DFT results

CaRh3GaSn [P-6m2], 119Sn Mössbauer spectrum by r²SCAN → isomer shift against CaSnO3 or SnO2 (Sn) 1.67 mm/s, quadrupole splitting (Sn) 1.22 mm/s, field gradient Vzz (Sn) -14.7 ×10²¹ V/m², field gradient's asymmetry (Sn) 0.00
EuNi6S8 [R-3, rhombohedral], Mössbauer signal from 151Eu nuclei by r²SCAN → isomer shift against EuF3 (Eu) -10.7 mm/s, quadrupole coupling (Eu) -13.59 mm/s, field gradient Vzz (Eu) -10.8 ×10²¹ V/m², field gradient's asymmetry (Eu) 0.00
Sc5Ni4Ga [P4/mmm, tetragonal] by r²SCAN → permittivity at 633 nm (ε1) 1.8, permittivity at 633 nm (ε2) 10
NbWMo4 [Cmmm] by r²SCAN → colour CIELAB (L*) 80, colour CIELAB (a*) 3, colour CIELAB (b*) -2, colour CIELAB (C*) 3
Ta2VSi6 [C222] by r²SCAN → interband ε2 (3 eV) 21, interband ε2 (5 eV) 23
SrIn2Ga [P4/nmm, tetragonal] by r²SCAN → calculated band gap 0.00 eV
ScAgAu2Al2 [P-3m1, trigonal] by r²SCAN → formation energy -0.54 eV per atom
SrCo2Si [P63/mmc, hexagonal] by r²SCAN → largest spin moment within a sphere 1.72 μB, mean spin splitting in the top 1 eV of filled states 0.021 eV, mean spin splitting in the bottom 1 eV of empty states 0.012 eV, largest spin polarisation of a current 0.0 %, best other order less best altermagnet 3.4 meV per magnetic atom
AuSnS2 [R-3m, rhombohedral] by r²SCAN+rVV10 → mean Bader basin volume (Au) 31.9 Å³, mean Bader basin volume (Sn) 18.4 Å³, mean Bader basin volume (S) 25.6 Å³
Ti5GaSb2 [I4/mcm, tetragonal] by r²SCAN (remark: metallic, and in good metals electrons carry most of the heat) → bulk over shear modulus 1.74, longitudinal sound speed 5.89 km/s, transverse sound speed 3.36 km/s, mean sound speed 3.73 km/s, Debye temperature 427 K, minimum lattice thermal conductivity 1.0 W/(m K)
HfTaFe2 [Fm-3m, cubic] by r²SCAN → bulk modulus 185 GPa
SrY3Al8 [P3m1, trigonal] by r²SCAN → mean interband ε2 from 800 to 2500 nm 37
Na2Sc2MoO6 [C2/m, monoclinic] by r²SCAN+U → nearest neighbours (Mo–O) 2.04 Å, nearest neighbours (Sc–O) 2.09 Å, nearest neighbours (Na–O) 2.42 Å
Ti4Co5Ni [P4/mmm, tetragonal] by r²SCAN → interband ε2 (0.5 eV) 61, interband ε2 (0.75 eV) 40, interband ε2 (1 eV) 20, interband ε2 (1.25 eV) 18, interband ε2 (1.5 eV) 21, interband ε2 (2 eV) 23
C14H24FeKN8 [I4/m, tetragonal] by HSE06 → calculated band gap 3.13 eV
Mg2SnN [R-3m] by r²SCAN → colour CIELAB (L*) 82, colour CIELAB (a*) 3, colour CIELAB (b*) -1, colour CIELAB (C*) 3
Pd6In2B [Fm-3m, cubic] by r²SCAN → shear modulus 36.5 GPa, Young's modulus 102 GPa, Poisson ratio 0.39, density 10.7 g/cm³, hydrostatic bulk modulus 162 GPa, universal anisotropy index 0.04
C16H18 [P21/c] by r²SCAN+rVV10 → hole mass (at 16° from a) 2.6 m_e, hole mass (at 16° from the normal to the ab plane) 8.3 m_e, hole mass (along b) 22 m_e
PuGa6 [P4/nbm, tetragonal] by r²SCAN → magnetic moment 0.00 μB per atom
Zr6C5O [C2/m] by r²SCAN → electrons per atom (filled shells, Zr 4d) 2.7, band centre from the Fermi level (filled shells, Zr 4d) -3.82 eV, electrons per atom (filled shells, C 2p) 3.3, band centre from the Fermi level (filled shells, C 2p) -3.17 eV, electrons per atom (filled shells, O 2p) 4.9, band centre from the Fermi level (filled shells, O 2p) -6.27 eV
Y10Sn3Te3 [P-62m] by r²SCAN → field gradient Vzz (Sn) 7.88 ×10²¹ V/m², field gradient's asymmetry (Sn) 0.32, field gradient Vzz (Te) 2.02 ×10²¹ V/m², field gradient's asymmetry (Te) 0.88
Ce3UO8 [R-3m] by HSE06 → calculated band gap 0.00 eV
V3RuIr2 [P4/mmm, tetragonal] by r²SCAN → magnetic moment 0.00 μB per atom
YNiIn [P-62m] by r²SCAN → interband ε2 (3 eV) 15, interband ε2 (5 eV) 5.7